Computed values

1. Nb7Ge3 (space group P21/m): DFT-r2SCAN density 8.35 g/cm³, energy above competing phases 10 meV/atom, cohesive energy 6.12 eV/atom, states at Fermi level 0.47 per eV per atom
2. TaOsC (space group P3m1): DFT-r2SCAN density 16.44 g/cm³, energy above competing phases 526 meV/atom, cohesive energy 7.83 eV/atom, states at Fermi level 0.75 per eV per atom
3. Li2Ba2Se3 (space group Pnma, #62), ISPIN = 1: DFT-r2SCAN density 4.65 g/cm³, cohesive energy 4.03 eV/atom
4. CoWO3(SeO4) (space group Pmn2_1, #31): r²SCAN+U+rVV10 density 5.68 g/cm³, energy above competing phases 29 meV/atom
5. Sc4CS3 (space group C2/c, #15): DFT-r2SCAN density 3.61 g/cm³, energy above competing phases -5 meV/atom, states at Fermi level 0.37 per eV per atom
6. MoGe3P5 (space group P6_3/mmc, #194): DFT-r2SCAN density 4.18 g/cm³, energy above competing phases 61 meV/atom, cohesive energy 3.96 eV/atom
7. IrP2O5 (space group P1, #1): r²SCAN+rVV10 density 5.69 g/cm³, energy above competing phases 211 meV/atom, cohesive energy 5.30 eV/atom
8. LaScHfO5 (space group Pnma, #62): DFT-r2SCAN density 6.98 g/cm³, energy above competing phases 99 meV/atom, cohesive energy 7.32 eV/atom
9. Ag2CoGe2Te5 (space group P-3, #147): r²SCAN+rVV10 density 7.02 g/cm³, energy above competing phases 97 meV/atom, cohesive energy 3.21 eV/atom, states at Fermi level 0.33 per eV per atom
10. AlGeTe (space group R-3m): r²SCAN+rVV10 density 4.47 g/cm³, energy above competing phases -36 meV/atom, cohesive energy 3.77 eV/atom
11. ZnFe3(P2O7)2 (space group P21/c): r²SCAN+U density 4.05 g/cm³, energy above competing phases 50 meV/atom
12. monoclinic thallium gallium diselenide (space group C2/c, #15): r²SCAN+rVV10 density 6.47 g/cm³, energy above competing phases -80 meV/atom, cohesive energy 3.37 eV/atom; vs experimental value: density 6.4 g/cm³
13. NiCoMnMo4B7N7SeS7Cl6 (space group P-3, #147): r²SCAN+rVV10 density 3.66 g/cm³, energy above competing phases 32 meV/atom, cohesive energy 5.40 eV/atom
14. Y3In5S12 (space group P2/c, #13): DFT-r2SCAN density 3.71 g/cm³, energy above competing phases 126 meV/atom, cohesive energy 4.25 eV/atom
15. Hf4CrFeAl6 (space group P-3m1): DFT-r2SCAN density 8.10 g/cm³, energy above competing phases 4 meV/atom, cohesive energy 5.03 eV/atom, states at Fermi level 0.52 per eV per atom
16. Ba2MnF7 (space group P2_1/c, #14): r²SCAN+U density 4.78 g/cm³, energy above competing phases 5 meV/atom
17. Sr2La2Fe8Ge3Si5 (space group P4mm, #99): DFT-r2SCAN density 5.86 g/cm³, energy above competing phases 106 meV/atom, cohesive energy 4.56 eV/atom, states at Fermi level 0.40 per eV per atom
18. MgVCrCuZnSn (space group C2/m): DFT-r2SCAN density 6.47 g/cm³, energy above competing phases 68 meV/atom, cohesive energy 3.17 eV/atom, states at Fermi level 0.23 per eV per atom
19. orthorhombic tungsten dioxide (space group Pnma, #62): DFT-r2SCAN density 11.00 g/cm³, cohesive energy 6.65 eV/atom; vs experimental value: WO2 (MoO2 type, monoclinic, P21/c): density 10.82 g/cm³ (X-ray); WO2 (P21/c): cohesive energy 6.63 eV per atom (atomization enthalpy at 298 K, from measured heats, thermochemical cycle)
20. Y2TiN2 (space group P6_3/mmc, #194): DFT-r2SCAN density 5.09 g/cm³, energy above competing phases 283 meV/atom, cohesive energy 5.83 eV/atom, states at Fermi level 0.42 per eV per atom
21. AgNbO4 (space group P2_1/c, #14): DFT-r2SCAN density 6.25 g/cm³, energy above competing phases 136 meV/atom, cohesive energy 5.06 eV/atom, states at Fermi level 0.10 per eV per atom
22. Ga2Si2O7 (space group P-1): DFT-r2SCAN density 4.22 g/cm³, cohesive energy 5.74 eV/atom
23. low-cristobalite aluminium phosphate (space group C222_1, #20): DFT-r2SCAN density 2.31 g/cm³, energy above competing phases 8 meV/atom, cohesive energy 5.91 eV/atom; vs experimental value: density 2.28 g/cm³ (orthorhombic (pseudotetragonal), calculated from X-ray cell)
24. Nb2Rh2B3 (space group Pmm2, #25): DFT-r2SCAN density 8.70 g/cm³, energy above competing phases 161 meV/atom, cohesive energy 6.57 eV/atom, states at Fermi level 0.44 per eV per atom